DFT results

ordered Ta$_{2.5}$Nb$_{1.5}$Pt (space group Amm2)
functional: DFT-r2SCAN
density of states within about 0.4 eV of the Fermi energy: 0.989 states/eV per atom
highest Γ-point phonon frequency of the simulation cell: 220.5 1/cm
enthalpy of mixing ΔH$_{mix}$ from the Fmmm end members Nb$_{4}$Pt and Ta$_{4}$Pt: 4.430 meV atom⁻¹

AuSe2 (space group P63/mmc)
functional: SCAN+rVV10
volume per atom: 24 Å³ per atom

CaMgAgY (space group F-43m), +3.6% uniaxial strain along [110]
functional: DFT-HSE06
volume per atom: 27 Å³ per atom

InGaAt6 (space group C2)
functional: rVV10
calculated minimum direct energy gap: 0.338 eV

Hf$_{2}$TaN (space group Cmmm), fixed Hf$_{2}$ZrN cell
functional: OFR2
density of states within about 0.2 eV of the Fermi energy: 0.470 states/eV per atom

ZnSnF$_{6}$ (space group R$\bar{3}$), -3% (0001) biaxial strain
functional: DD-RSH-CAM
calculated minimum direct energy gap: 10.70 eV

Cd$_{2}$HgMgS$_{4}$ (space group Pmm2)
functional: DFT (LDA)
formation energy per atom: -0.8 eV atom⁻¹

Ba2SrWO6 (space group Fm-3m), on the lattice of Ba2CaWO6
functional: DFT-PBEsol
static k value: 89